Simulation summary

We ran SCAN on hexagonal Ti4SnC2Se (P-6m2) (remark: doubtful: it includes the strain energy of another functional's geometry) and found that its formation energy per atom is -1.0 eV atom⁻¹.
When trigonal TaNbSn2Se6Te2 (P3m1) is calculated with r²SCAN+rVV10, the formation energy per atom is -0.5 eV atom⁻¹.
When cubic Rb2AgRhF6 (Fm-3m) is calculated with BLYP (remark: doubtful: it includes the strain energy of another functional's geometry), the formation energy per atom is -2.2 eV atom⁻¹.
When Fe7Ge (Fm-3m) is calculated with GGA-PBEsol, the formation energy per atom is 0.0 eV atom⁻¹.
When tetragonal AlFeNi2C (P4/mmm) is calculated with PET-OMat-S (machine-learned potential), the formation energy per atom is -0.2 eV atom⁻¹.
We ran r²SCAN on hexagonal La2ScFeO6 (P-6m2) and found that its formation energy per atom is -2.9 eV atom⁻¹.
We ran vdW-DF2 on orthorhombic Fe5PdNi6 (Cmmm) (remark: doubtful: it includes the strain energy of another functional's geometry) and found that its formation energy per atom is 0.1 eV atom⁻¹.
When trigonal Pb3Cd3SSe5 (P3m1) is calculated with HSE, the formation energy per atom is -0.6 eV atom⁻¹.
We ran HSE on ScTi3Bi2P2 (P-6m2) (P3m1 order with 28% unlike pairs) (remark: doubtful: it includes the strain energy of another functional's geometry) and found that its formation energy per atom is -0.9 eV atom⁻¹.
When monoclinic NbMo4PtAl2 (Pm) is calculated with GGA-PBEsol, the formation energy per atom is -0.2 eV atom⁻¹.
When D019 Mn3Ga (P63/mmc) is calculated with MACE-MPA-0 (machine-learned potential), the formation energy per atom is -0.1 eV atom⁻¹.
We ran PET-OMat-S (machine-learned potential) on rhombohedral Y3TiCo8 (R3m) and found that its formation energy per atom is -0.2 eV atom⁻¹.